Task: estimate the PBEsol result for rhombohedral Al1 Co8 Nb2 Ta1 in R3m (spins ferromagnetic) (remark: doubtful).
Answer: magnetic moment 0.0 μB per atom

Task: estimate the r2SCAN+rVV10 result for monoclinic Cl4 Mo1 O1 Tl1 in C2 (+3% uniaxial strain along [001]).
Answer: magnetic moment 0.1 μB per atom

Task: estimate the LDA result for Fe2Pt2PdNi in P4mm.
Answer: magnetic moment 1.1 μB per atom

Q: What does AM05 give for AgMnAuAsTe4 in I-4?
A: The magnetic moment is 0.5 μB per atom.

Q: What does PBEsol give for BaCaMn4Bi4 in Pm (remark: not the ground state)?
A: The magnetic moment is 1.4 μB per atom.

Q: What does vdW-DF2 give for CrRuBr6 in C2/m?
A: The magnetic moment is 0.6 μB per atom.

Task: estimate the r²SCAN result for FeCo2B in Pnma (+1.2% biaxial strain in the (010) plane).
Answer: magnetic moment 1.4 μB per atom

Task: estimate the AM05 result for rhombohedral F6 Ge1 K2 Mn1 in R-3 (spins parallel).
Answer: magnetic moment 0.5 μB per atom